1. gaseous Mo(CNMe), name: (methyl isocyanide)molybdenum: r2SCAN-D4//ωB97X-D3(BJ) (remark: a ground state's spin is unsure) electronic energy difference E(septet) − E(quintet) 0.38 eV
2. gaseous CrH⁻, quintet, anion of: chromium monohydride: ωB97M-V//ωB97X-D3(BJ) (remark: a ground state's spin is unsure; spin-contaminated) electronic energy difference E(septet) − E(quintet) 0.13 eV
3. gaseous Mo(allyl)⁻, quintet, anion of: (allyl)molybdenum: PBE0-D3(BJ)//ωB97X-D3(BJ) (remark: a ground state's spin is unsure) electronic energy difference E(septet) − E(quintet) 0.34 eV
4. gaseous MnCp(OH)⁻, quintet, anion of: (cyclopentadienyl)(hydroxo)manganese: r2SCAN-D4//ωB97X-D3(BJ) electronic energy difference E(septet) − E(quintet) 0.21 eV
5. gaseous WBr⁻, quintet, anion of: tungsten monobromide: B2GP-PLYP-D3(BJ)//ωB97X-D3(BJ) (remark: a ground state's spin is unsure) electronic energy difference E(septet) − E(quintet) 0.29 eV
6. gaseous MoEt⁻, quintet, anion of: ethylmolybdenum: r2SCAN-D4//ωB97X-D3(BJ) electronic energy difference E(septet) − E(quintet) 0.20 eV
7. gaseous MoF⁻, quintet, anion of: molybdenum monofluoride: r2SCAN-D4//ωB97X-D3(BJ) (remark: a ground state's spin is unsure) electronic energy difference E(septet) − E(quintet) -0.07 eV
8. gaseous Mo(OMe)⁻, quintet, anion of: methoxomolybdenum: ωB97M-V//ωB97X-D3(BJ) electronic energy difference E(septet) − E(quintet) 0.31 eV
9. gaseous FeOBr⁺, quintet, cation of: bromooxoiron: B2GP-PLYP-D3(BJ)//ωB97X-D3(BJ) (remark: spin-contaminated) electronic energy difference E(septet) − E(quintet) 0.15 eV
10. gaseous Mo(NH2)⁻, quintet, anion of: amidomolybdenum: r2SCAN-D4//ωB97X-D3(BJ) electronic energy difference E(septet) − E(quintet) 0.11 eV
11. gaseous WI⁻, quintet, anion of: tungsten monoiodide: PBE0-D3(BJ)//ωB97X-D3(BJ) (remark: a ground state's spin is unsure) electronic energy difference E(septet) − E(quintet) -0.15 eV
12. gaseous W(PF3), name: (trifluorophosphine)tungsten: ωB97M-V//ωB97X-D3(BJ) (remark: a ground state's spin is unsure) electronic energy difference E(septet) − E(quintet) -0.08 eV